Computed values

Compound & Space group & System & Theory & Remark & Formation energy E_f [eV] \\
\hline
Co₂Al₂Ge & P3̄m1 & neutral Ge-on-Al antisite defect, 30-site supercell, all Δμ = 0 relative to the elemental phases & DFT-LDA & doubtful: it includes the strain energy of another functional's geometry & 0.30 \\
CaY₂ZrAs₄ & P2/m & neutral Ca-on-Zr antisite defect, 32-site supercell, all Δμ = 0 relative to the elemental phases & DFT-LDA & doubtful: it includes the strain energy of another functional's geometry & 0.38 \\
In₄Ga₂As₅Sb & P2 & neutral missing As atom (site 2 of 3), 24-site supercell, all Δμ = 0 relative to the elemental phases & r2SCAN meta-GGA & - & 2.86 \\
PtCu₃Zn₄ & Pmma & neutral Zn-on-Pt antisite defect, 32-site supercell, all Δμ = 0 relative to the elemental phases & r2SCAN meta-GGA & - & 1.19 \\